First-principles data

one monolayer of PbGeTe2 in the SnS structure type, oriented with Ge,Te above and Pb,Te below, uniform polarization reversal at fixed lattice / r2SCAN+rVV10 (remark: not checked against measurements) / switching barrier 92.77 meV per 4-atom cell